DFT results

GGA-PBEsol run on Sc2PtPdGa2 (P-6m2, No. 187) finished: incompressibility = 127 GPa
rVV10 run on C42F28 (P-1) finished: incompressibility = 13 GPa